{"formula": "Ti5VRh6", "sg": "No. 71", "xc": "r²SCAN", "magnetization M [Bohr magnetons per atom]": 0.00}
{"formula": "platinum cobaltate delafossite", "xc": "r²SCAN+rVV10", "magnetization M [Bohr magnetons per atom]": 0.00}
{"formula": "Pd4Se", "sg": "P-421c", "xc": "r²SCAN", "magnetization M [Bohr magnetons per atom]": 0.00}
{"formula": "Pd4Cu3Ga2", "sg": "No. 164", "xc": "r²SCAN", "magnetization M [Bohr magnetons per atom]": 0.00}
{"formula": "nickel(III) oxyhydroxide (NiO(OH))", "sg": "No. 8", "xc": "r²SCANh", "magnetization M [Bohr magnetons per atom]": 0.25}
{"formula": "Sc2Co5B4", "sg": "Pbam", "xc": "r²SCAN", "magnetization M [Bohr magnetons per atom]": 0.36}
{"formula": "Zr3SnO8", "sg": "No. 65", "xc": "r²SCAN", "magnetization M [Bohr magnetons per atom]": 0.00}
{"formula": "orthorhombic magnesium silicon nitride", "sg": "No. 33", "xc": "HSE", "magnetization M [Bohr magnetons per atom]": 0.00}
{"formula": "NbV3Sb4O20", "sg": "No. 3", "xc": "r²SCAN+rVV10", "magnetization M [Bohr magnetons per atom]": 0.00}
{"formula": "Ni5InAl2", "sg": "No. 139", "xc": "r²SCAN", "magnetization M [Bohr magnetons per atom]": 0.00}
{"formula": "Sr4Os6O19", "sg": "No. 197", "xc": "r²SCAN", "magnetization M [Bohr magnetons per atom]": 0.00}
{"formula": "Zn15BeTi16O48", "sg": "No. 146", "xc": "r²SCANh", "magnetization M [Bohr magnetons per atom]": 0.00}
{"formula": "Pd6Te", "sg": "No. 166", "xc": "r²SCAN+rVV10", "magnetization M [Bohr magnetons per atom]": 0.00}
{"formula": "copper(II) gallate (CuGa2O4)", "sg": "No. 141", "xc": "r²SCAN+U", "magnetization M [Bohr magnetons per atom]": 0.00}
{"formula": "Ti3NbN4", "sg": "Pm-3m", "xc": "r²SCAN", "magnetization M [Bohr magnetons per atom]": 0.00}
{"formula": "Sr2PdSn6", "sg": "No. 64", "xc": "r²SCAN", "magnetization M [Bohr magnetons per atom]": 0.00}
{"formula": "Sc2RuAu", "sg": "No. 225", "xc": "r²SCAN+rVV10", "magnetization M [Bohr magnetons per atom]": 0.00}
{"formula": "HfRh3B", "sg": "No. 221", "xc": "r²SCAN+rVV10", "magnetization M [Bohr magnetons per atom]": 0.00}
{"formula": "Ti2Si3", "sg": "Fmmm", "xc": "GGA-PBEsol", "magnetization M [Bohr magnetons per atom]": 0.00}
{"formula": "IrZn", "sg": "No. 187", "xc": "r²SCAN", "magnetization M [Bohr magnetons per atom]": 0.00}
{"formula": "La2Cu3Zn2", "sg": "No. 63", "xc": "r²SCAN", "magnetization M [Bohr magnetons per atom]": 0.00}
{"formula": "Cs2SiAs2", "sg": "Ibam", "xc": "r²SCAN+rVV10", "magnetization M [Bohr magnetons per atom]": 0.00}
{"formula": "W2Si", "sg": "No. 70", "xc": "r²SCAN", "magnetization M [Bohr magnetons per atom]": 0.00}
{"formula": "Cu3GeO4", "sg": "Pmn21", "xc": "r²SCAN+rVV10", "remark": "the magnetic order is undecided", "magnetization M [Bohr magnetons per atom]": 0.12}